Simulation summary

* S_O defect near the amorphous HfO₂/1L MoS₂ interface, 1.4 Å into the amorphous HfO2 from interface 2, at a site bonded to 3 Hf: HISS (remark: one site in one model; a nearby site is lower; a lower state of another sort isn't counted; includes a wider rearrangement of the stack; the same calculation in HSE06 missed its lab check) U_eff (q = +2) 2.61 eV
* V_N defect in the interface region of Si₂N₂O on Si(001), 4.3 Å into the amorphous Si2N2O from interface 1, at a site bonded to 3 Si: TASK (remark: one site in one model; the same calculation in HSE06 missed its lab check) U_eff (q = 0) 0.88 eV